{"compound": "Ta-Ni-Rh compound Ta6NiRh", "space_group": "No. 200", "method": "DFT-r2SCAN", "reflectance (λ = 450 nm) [%]": 68, "reflectance (λ = 550 nm) [%]": 64, "reflectance (λ = 633 nm) [%]": 66, "reflectance (λ = 650 nm) [%]": 66}
{"compound": "C6H7ClINO4", "space_group": "No. 2", "method": "r2SCAN+rVV10", "electron effective mass at 13° from the normal to the bc plane [m_e]": 2.4, "electron effective mass along a direction 19° from [11−1] [m_e]": 6.9, "electron effective mass along a direction 10° from [011] [m_e]": 8.4}
{"compound": "Ba-Rh-Ag compound Ba3RhAg", "space_group": "No. 11", "method": "DFT-r2SCAN", "E_form [eV per atom]": -0.21}
{"compound": "Li2YbTa2O7", "space_group": "I4/mmm", "method": "DFT-r2SCAN", "NN Ta–O separation [Å]": 1.89, "NN Li–O separation [Å]": 2.06, "NN Yb–O separation [Å]": 2.67}
{"compound": "C3N4Zr8", "space_group": "No. 12", "method": "DFT-r2SCAN", "bulk modulus B [GPa]": 227}
{"compound": "Ni-Rh-Sn compound NiRhSn4", "space_group": "No. 123", "method": "DFT-r2SCAN", "unscreened plasma frequency [eV]": 5.27, "√⟨v_F²⟩ [×10⁵ m/s]": 7.63, "λ × ρ0 [×10⁻¹⁶ Ω m²]": 15.3, "minimum unscreened plasma frequency [eV]": 4.62, "largest principal plasma frequency [eV]": 5.56, "figure of merit ρλ along the optimal transport axis [×10⁻¹⁶ Ω m²]": 13.8}
{"compound": "Ca-Sc-In compound Ca5ScIn6", "space_group": "No. 71", "method": "DFT-r2SCAN", "real dielectric function ε1(633 nm)": -7.4, "Im(ε) at 633 nm": 19}
{"compound": "ScCuB (scandium copper boride)", "space_group": "No. 63", "method": "DFT-r2SCAN", "E_form [eV per atom]": -0.51}
{"compound": "Pd-Au-In-Sn compound PdAu3In3Sn3", "space_group": "No. 156", "method": "DFT-r2SCAN", "n(Pd 4d) per atom summed over filled states": 9.3, "band center ε_4d − EF of occupied Pd states [eV]": -3.52, "n(Au 5d) per atom summed over filled states": 9.6, "band center ε_5d − EF of occupied Au states [eV]": -5.27, "n(In 5s) per atom summed over filled states": 1.2, "band center ε_5s − EF of occupied In states [eV]": -5.59}
{"compound": "GeMg3Te4", "space_group": "No. 121", "method": "r2SCAN+rVV10", "C11 [GPa]": 43.5, "C12 [GPa]": 33.2, "C13 [GPa]": 33.2, "C33 [GPa]": 44.3, "C44 [GPa]": -0.5, "C66 [GPa]": 6.4}
{"compound": "AlPt2RhZn2Zr3", "space_group": "No. 38", "method": "DFT-r2SCAN", "mean ε2 over 800–2500 nm (interband only, no Drude term)": 34}
{"compound": "Ti4VPd", "space_group": "C2/m", "method": "DFT-r2SCAN", "shear elastic modulus [GPa]": 62.7, "E-modulus [GPa]": 162, "ν": 0.30, "ρ [g cm⁻³]": 5.98, "bulk modulus [GPa]": 132, "universal anisotropy": 0.34}
{"compound": "ordered Cd0.2Zn0.8Se", "space_group": "No. 119", "method": "DFT-r2SCAN", "electric field gradient Vzz at Cd [×10²¹ V/m²]": -4.81, "EFG asymmetry (Cd)": 0.00}
{"compound": "V12WSi3 (vanadium tungsten silicide)", "space_group": "No. 47", "method": "DFT-r2SCAN", "n(V 3d) per atom summed over filled states": 4.0, "band center ε_3d − EF of occupied V states [eV]": -1.59, "n(W 5d) per atom summed over filled states": 5.1, "band center ε_5d − EF of occupied W states [eV]": -2.44, "n(Si 3p) per atom summed over filled states": 3.2, "band center ε_3p − EF of occupied Si states [eV]": -3.58}
{"compound": "MnPd12Sn3", "space_group": "P4/mmm", "system": "119Sn Mössbauer spectrum", "method": "DFT-r2SCAN", "site-averaged isomer shift δIS (CaSnO3 or SnO2 reference) [mm/s]": 1.68}
{"compound": "Cs3Mn2Cl7 (cesium manganese chloride)", "space_group": "No. 139", "method": "r2SCAN+U+rVV10", "me* (∥ ab) [m_e]": 0.88, "electron effective mass along the c axis [m_e]": 12}